[PBEsol+DMFT] Ti3WRu3Co [P4mm]: largest long-lived d-shell local moment in the paramagnetic state = 1.060 μ_B, instantaneous d-shell moment (maximum over sites) = 1.664 μ_B
[HSE06+D3(BJ)] ZrTiVS6 [Cm], on the lattice of ZrTiVSe6: net spin moment = 0.11 μ_B/atom
[PET-OMat-S (machine-learned potential)] hexagonal LuFeSi [P6̄2m]: E_form = -0.54 eV atom⁻¹
[DFT-r2SCAN] tetragonal TiTa₂Mo₅ [I4/mmm], under uniaxial strain of +1.6% in the [110] direction: density of states within about 0.2 eV of the Fermi energy = 0.768 states/eV per atom, E_strained − E_unstrained = 1.840 meV/atom, applied uniaxial stress (σ > 0 for tension) = 2.684 GPa
[SevenNet-0 (machine-learned potential)] triclinic BaAu₂SnSeO₃ [P1]: lowest zone-centre optic mode frequency (negative when imaginary) = 39.95 cm-1
[DFT-HSE06] triclinic Ba₂Sr₂SnS₅ [P1], P1 ordering, 50% unlike pairs (remark: doubtful: it includes the strain energy of another functional's geometry): energy difference ΔE with respect to the Cm ordered configuration = -13.91 meV/atom
[SCAN+rVV10] orthorhombic ordered In₀.₅Al₀.₅As₀.₇₅Sb₀.₂₅ [Fmm2]: average volume per atom = 26.7 Å^3/atom
[MS-B86bl] cubic MnRu₂Li [Fm3̄m] (remark: not the ground state; doubtful): average volume per atom = 12.3 Å^3/atom